r2SCAN predicts that AgNaIn2Se4 (I-42m) has an effective mass of electrons of 0.14 m_0.
HSE06 predicts that WRu6Ti5 (Cmmm) (on the lattice of WRu6Al5) has a N(E) within ~0.4 eV of EF of 0.318 states/eV per atom.
PET-OMat-S (machine-learned potential) predicts that Mg3La3Pt2Li (P-62m) has a B0 of 52 GPa.
PBEsol gives Zn3Cd2S2Te3 (#8) an effective mass of electrons of 0.09 m_0.
PBEsol gives the lutetium boride LuB12 (#225) a volume of 7.8 Å3/atom.
r2SCAN predicts that intermetallic Ir2Co5 (#166) has a calculated Eg of 0.00 eV.
WC gives the iron nickel sulfide FeNi3S4 (#215) a N(E) within ~0.2 eV of EF of 0.577 states/eV per atom, a near-EF spin polarization of 51.69 % and a largest local magnetic moment (spin contribution) of 0.682 μB.
vdW-DF2 predicts that the lanthanum nickel cadmium germanide La2NiCd4Ge2 (#139) has a ΔHf of -0.38 eV/atom.